When B4Hf3 (space group Immm) (at 10 GPa) is calculated with r²SCAN, the longest Hf bond length in the first coordination shell is 2.703 Å and the volume change is -4.103 %.
When BaHfSb2O8 (space group C2/m) (-0.75% biaxial strain in the (001) plane) is calculated with HSE06, the longest Hf bond length in the first coordination shell is 2.082 Å and the perpendicular strain ε⊥ along the (001) normal is 0.477 %.
When CHf3Si (space group Cmcm) (biaxially strained by -1.6% in the (001) plane) is calculated with r²SCAN, the longest Hf bond length in the first coordination shell is 2.266 Å and the perpendicular strain ε⊥ along the (001) normal is 1.043 %.
We ran r²SCAN on Hf3ZrPd4Ge4 (space group Pm) (-1% biaxial strain in the (001) plane) and found that its longest Hf bond length in the first coordination shell is 3.485 Å and its perpendicular strain ε⊥ along the (001) normal is 0.786 %.
We ran r²SCAN on Ca2HfIr4Nb3 (space group C222) (at 6 GPa) and found that its longest Hf bond length in the first coordination shell is 2.618 Å and its volume change is -3.553 %.
We ran r²SCAN on HfIn3Ti12 (space group Imm2) (at 1.5 GPa) and found that its longest Hf bond length in the first coordination shell is 2.967 Å and its volume change is -1.302 %.
We ran r²SCAN on HfZrMo4O16 (space group C2) (-0.5% biaxial strain in the (001) plane) and found that its longest Hf bond length in the first coordination shell is 2.271 Å and its perpendicular strain ε⊥ along the (001) normal is 0.374 %.
We ran r²SCAN on antipolar orthorhombic HfO2 (uniaxial strain ε = +2% along [100]) and found that its longest Hf bond length in the first coordination shell is 2.206 Å and its average transverse strain is -0.459 %.
When Ag2HfRb2Te4 (space group C2/m) (biaxially strained by +2% in the (001) plane) is calculated with r²SCAN, the longest Hf bond length in the first coordination shell is 2.980 Å and the perpendicular strain ε⊥ along the (001) normal is -1.498 %.
We ran r²SCAN on HfGe2 (space group Cmcm) (-1.5% uniaxial strain along [100]) and found that its longest Hf bond length in the first coordination shell is 3.116 Å and its average transverse strain is 0.439 %.
We ran r²SCAN on Hf2Si4TaTi (space group Pmmm) (uniaxial strain ε = +0.75% along [100]) and found that its longest Hf bond length in the first coordination shell is 3.036 Å and its average transverse strain is -0.217 %.
When HfS3 (space group P21/m) (uniaxial strain ε = -0.5% along [010]) is calculated with HSE06+D3, the longest Hf bond length in the first coordination shell is 2.696 Å and the average transverse strain is 0.136 %.
We ran r²SCAN on HfRh5 (space group Cmmm) (biaxially strained by +3% in the (100) plane) and found that its longest Hf bond length in the first coordination shell is 2.887 Å and its perpendicular strain ε⊥ along the (100) normal is -3.081 %.
We ran r²SCAN on CuFeHf4P2 (space group Pm) (uniaxial strain ε = +1% along [001]) and found that its longest Hf bond length in the first coordination shell is 2.994 Å and its average transverse strain is -0.286 %.
When HfO5SeZr (space group Pm) (uniaxial strain ε = -1.5% along [010]) is calculated with HSE06+D3, the longest Hf bond length in the first coordination shell is 2.198 Å and the average transverse strain is 0.546 %.
We ran r²SCAN on Hf2O8TiV (space group Pmm2) (at 4.5 GPa) and found that its longest Hf bond length in the first coordination shell is 2.175 Å and its volume change is -2.369 %.
When Hf3OPb (space group Cmcm) (biaxially strained by -3% in the (010) plane) is calculated with r²SCAN, the longest Hf bond length in the first coordination shell is 2.334 Å and the perpendicular strain ε⊥ along the (010) normal is 3.734 %.
We ran r²SCAN on Ge2HfNi2Si2Zr3 (space group Cm) (biaxially strained by -3% in the (010) plane) and found that its longest Hf bond length in the first coordination shell is 2.966 Å and its perpendicular strain ε⊥ along the (010) normal is 2.817 %.
When HfS4Se2Ti2 (space group Cm) (at 2 GPa) is calculated with r2SCAN+D3(BJ), the longest Hf bond length in the first coordination shell is 2.637 Å and the volume change is -4.767 %.
We ran HSE06+D3 on Hf2Se7TeZr2 (space group Pm) (uniaxial strain ε = +1.5% along [100]) and found that its longest Hf bond length in the first coordination shell is 2.874 Å and its average transverse strain is -0.270 %.
When HfO5Y2 (space group Cmcm) (biaxially strained by +2.4% in the (001) plane) is calculated with r²SCAN, the longest Hf bond length in the first coordination shell is 2.183 Å and the perpendicular strain ε⊥ along the (001) normal is -1.504 %.
We ran rev-vdW-DF2 on HfZrV2Se8 (space group P2/m) (at 3 GPa) and found that its longest Hf bond length in the first coordination shell is 2.633 Å and its volume change is -6.600 %.
We ran r2SCAN+rVV10 on HfSe4W (space group P2/m) (biaxially strained by +0.75% in the (001) plane) and found that its longest Hf bond length in the first coordination shell is 2.648 Å and its perpendicular strain ε⊥ along the (001) normal is -0.418 %.
We ran GGA-PBEsol on CeCuHf2N4 (space group Cmcm) (+1.6% biaxial strain in the (001) plane) and found that its longest Hf bond length in the first coordination shell is 2.327 Å and its perpendicular strain ε⊥ along the (001) normal is -0.894 %.